Simulation summary

- aqueous [WF2(OH)3(H2O)]⁻, octahedral, triplet: ωB97M-V/SMD//B3LYP-D4 with no outer waters Wiberg index for the tungsten–fluorine bond 0.47, lowest W–hydroxide bond order (Wiberg) 0.70, max. WBI(W–OH) 0.82, Wiberg bond index (WBI) of the W–water bond 0.24